Calculated properties

At the PBE level, Ir2CoRuSi8 (P2/m) shows an electronic density of states near the Fermi level (within about 0.4 eV) of 0.437 states/eV per atom.